DFT results

Q: What does PBEsol give for Na<sub>2</sub>CoF<sub>2</sub>Cl<sub>2</sub> (space group C2/m, no. 12) (spins 90° spiral)?
A: The net moment is 0.00 μB/atom.

Q: What does SOGGA give for Mn2FeCoC4 (space group I-4) (-3.6% uniaxial strain along [001], other dimensions held)?
A: The net moment is 0.13 μB/atom.

Q: What does PBEsol give for Ca<sub>4</sub>Ir<sub>2</sub>Co<sub>2</sub>AlGa (space group C2, no. 5)?
A: The net moment is 0.16 μB/atom.

Q: What does PBEsol give for SrNiMnGe<sub>2</sub> (space group I-4m2, no. 119) (-1% biaxial strain in the (110) plane)?
A: The net moment is 0.54 μB/atom.

Task: estimate the LDA result for Heusler TaCo<sub>2</sub>Al.
Answer: net moment 0.33 μB/atom
Experimentally, it has a saturation moment per atom of 0.375 μB (L2_1).

Task: estimate the LDA result for Mn<sub>3</sub>PtPdNi<sub>7</sub> (space group Pmmm, no. 47) (at 3 GPa).
Answer: net moment 1.05 μB/atom

Task: estimate the r2SCAN result for HfTaNb2Ni4Si8 (space group I4mm) (spins alternating (110) planes).
Answer: net moment 0.00 μB/atom

Q: What does PBEsol give for RuCo<sub>6</sub> (space group C2/m, no. 12) (+1% biaxial strain in the (100) plane) (remark: doubtful)?
A: The net moment is 1.34 μB/atom.